First-principles data

With PBE+D3(BJ), we obtain for a neutral Mg-on-Zn antisite (site 2 of 5) in Mg3Zn5O8 in Pm (32-atom cell, from the pure elements) (remark: doubtful: it includes the strain energy of another functional's geometry) a formation enthalpy of -2.24 eV. With PBE, we obtain for the (010) face of hafnium platinum germanide HfPtGe<sub>2</sub> in Pmn2<sub>1</sub>, orthorhombic (11.7 Å film) a WF of 3.84 eV. With PBEsol, we obtain for titanium(III) phosphide (TiP) in P6<sub>3</sub>/mmc, hexagonal a formation energy from the elements of -1.28 eV per atom. Experimentally, it has a formation enthalpy of -282.8 kJ/mol (298 K, relative to red phosphorus). With PBE, we obtain for the cesium potassium scandium hydride Cs<sub>2</sub>KScH<sub>6</sub> in Fm-3m, cubic a theoretical density of 2.861 g/cm³, an average nearest-neighbor distance of 2.343 Å, a lattice constant a of 9.384 Å and a mean bond length at the Cs site for 12-fold coordination of 3.334 Å. With r2SCAN, we obtain for Al<sub>5</sub>GaP<sub>2</sub>As<sub>3</sub>Sb in Cm, monoclinic a mean bond length at the Ga site for 4-fold coordination of 2.426 Å and a mean bond length at the Al site for 4-fold coordination of 2.474 Å. Calculations on the (11-20) face of indium trifluoride (InF<sub>3</sub>) in R-3c, rhombohedral (8.1 Å film) with r²SCAN+D4 yield an E<sub>vac</sub> − E<sub>CBM</sub> of 6.16 eV. With PBEsol, we obtain for the (11-20) face of WSiC<sub>2</sub> in R3m, rhombohedral (6.2 Å film) a valence band maximum below the vacuum level of 4.79 eV. With PBE, we obtain for the (10-10) face of hcp elemental ruthenium (14.1 Å film) a γ<sub>surf</sub> of 3.02 J/m^2. With PET-OMAD-S (machine-learned potential), we obtain for Hf substituting for Zr in ZrTiSi4 in F222 (1 in 6) a substitution energy of 0.10 eV. Calculations on the (010) surface of In3AsSb2 in Imm2 (6.8 Å film) with PBEsol yield an E<sub>vac</sub> − E<sub>CBM</sub> of 4.53 eV. Calculations on the (100) face of hafnium germanide Hf<sub>3</sub>Ge<sub>2</sub> in P4/mbm, tetragonal (10.6 Å film) with PBEsol yield an average nearest-neighbor distance of 2.680 Å, a z<sub>max</sub> − z<sub>min</sub> of the slab's atomic positions of 9.205 Å and a shortest interatomic distance of 2.587 Å. Calculations on the (11-20) face of CuPt-ordered GaP<sub>0.5</sub>As<sub>0.5</sub> in R3m, rhombohedral (5.9 Å film) with PBEsol yield an average nearest-neighbor distance of 2.366 Å, a z<sub>max</sub> − z<sub>min</sub> of the slab's atomic positions of 4.507 Å and a shortest interatomic distance of 2.321 Å. With PBE+D2, we obtain for willemite-II trisilicon tetranitride a theoretical bandgap energy of 4.14 eV. Experiment gives Si3N4 (amorphous) a band gap of 5.0 eV (approximate value). With r²SCAN+rVV10, we obtain for zinc-blende SiGe in F-43m an average volume per atom of 21.3 A^3/atom. With r2SCAN, we obtain for an indium-for-molybdenum substitution (In<sub>Mo</sub>) in ordered W<sub>0.5</sub>Mo<sub>0.5</sub>C in P-3m1, trigonal (25% In) a density of states within about 0.4 eV of the Fermi energy of 0.285 states/eV per atom. Calculations on ordered Hf<sub>0.75</sub>Ti<sub>0.25</sub>C in Cmmm, orthorhombic with PBEsol yield a density of states within about 0.4 eV of the Fermi energy of 0.153 states/eV per atom.